Simulation summary

At the DFT-PBE level, CuO (#186) shows a lowest zone-centre optic mode frequency (negative when imaginary) of 72.30 1/cm. At the GFN1-xTB (tight binding) level, InGa5P4 (R3m) shows a lowest zone-centre optic mode frequency (negative when imaginary) of 30.57 1/cm. At the SevenNet-0 (machine-learned potential) level, Mn5FeSi2 (#38) (remark: doubtful: it relaxed to a cell whose proportions differ from the given one's by over 8%) shows a lowest zone-centre optic mode frequency (negative when imaginary) of 84.14 1/cm. At the DFT-PBE level, B4P2AsSb (#160) shows a lowest zone-centre optic mode frequency (negative when imaginary) of 93.98 1/cm. At the PET-OMat-S (machine-learned potential) level, CdZnO2 (P3m1) (-1% biaxial strain in the (0001) plane) shows a lowest zone-centre optic mode frequency (negative when imaginary) of 69.31 1/cm. At the PET-MAD-S 1.6 (machine-learned potential) level, CuBiBr4 (R-3m) shows a lowest zone-centre optic mode frequency (negative when imaginary) of -74.76 1/cm. According to PBE+D3(BJ), CdPbO2 (#11) has a lowest zone-centre optic mode frequency (negative when imaginary) of 41.81 1/cm. At the GFN1-xTB (tight binding) level, ordered W0.5Mo0.5SSe (#187) (-1% uniaxial strain along [1-100]) shows a lowest zone-centre optic mode frequency (negative when imaginary) of 20.49 1/cm.